DFT results

HSE06 predicts that Ge(NH3)Br2 (Cm) has a computed band gap of 3.82 eV.
r2SCAN predicts that Li2GeWO6 (C2) has a computed band gap of 3.21 eV.
r2SCAN gives LaCoSiH (P4/nmm, tetragonal) a computed band gap of 0.00 eV.
HSE06 gives CaV2O6 (C2/m) a computed band gap of 4.44 eV.
DD-r²SCANH with spin-orbit coupling predicts that CsInO2 (Pna21, orthorhombic) has a computed band gap of 4.76 eV.
HSE06 predicts that IrSbTe (P213, cubic) has a computed band gap of 1.23 eV.
r2SCAN gives YBi(PO4)2 (I-4m2, tetragonal) a computed band gap of 5.44 eV.
HSE06 predicts that CaSnTe2 (R-3m, rhombohedral) has a computed band gap of 1.52 eV.
HSE06 predicts that TiTa2O7 (Cm, monoclinic) has a computed band gap of 3.98 eV.
HSE06 predicts that VTcO6 (P1, triclinic) has a computed band gap of 1.87 eV.
rev-vdW-DF2 gives PbGeBr2Cl2 (P1, triclinic) a computed band gap of 2.30 eV.
HSE06 predicts that NdTiNbO6 (P21/c) (remark: 4f levels left out) has a computed band gap of 4.55 eV.
DD-r²SCANH with spin-orbit coupling gives bismuth orthoniobate (P2/c, monoclinic) a computed band gap of 3.43 eV. In experiments on BiNbO4 (phase not stated), the band gap is 3.5 eV.
HSE06 gives Rb2BeSiO4 (Cmc21) a computed band gap of 6.14 eV.
GW (G0W0@r²SCAN) predicts that hexagonal GST225 (P-3m1, trigonal) (start: r²SCAN) has a computed band gap of 0.61 eV. Experiment gives it an optical gap of 0.5 eV (hexagonal).
HSE06 predicts that WOSF (C2) has a computed band gap of 1.48 eV.